Calculations on ZnCdSeS in P3m1 (300 K) with r²SCAN yield a frequency below which heat is carried in 100 nm grains (50%) of 57 cm-1 and a frequency below which heat is carried in 100 nm grains (90%) of 110 cm-1.
With r²SCAN+rVV10, we obtain for Gd7CoI12 in P1 (at 300 K) a frequency below which heat is carried in 100 nm grains (50%) of 24 cm-1 and a frequency below which heat is carried in 100 nm grains (90%) of 64 cm-1.